compound	space group	method	energy separation of the spin-split valence bands [meV]	k-linear spin-splitting coefficient of the valence band [eV Å]	spin splitting of the conduction band [meV]	k-linear conduction-band spin-splitting coefficient [eV Å]
monoclinic Al2GeMgO6	C2/c	r2SCAN + spin-orbit coupling	0.00	0.00	0.00	0.00